When As2Se3 (C2/m) (-3% uniaxial strain along [100]) is calculated with r2SCAN+D3(BJ), the maximum distance from As to its first-shell neighbors is 2.816 angstrom and the average Poisson strain is 0.302 %.

We ran DFT-HSE06 on AlIn3P2AsSb (P1) (+2% uniaxial strain along [010]) and found that its maximum distance from As to its first-shell neighbors is 2.683 angstrom and its average Poisson strain is -0.661 %.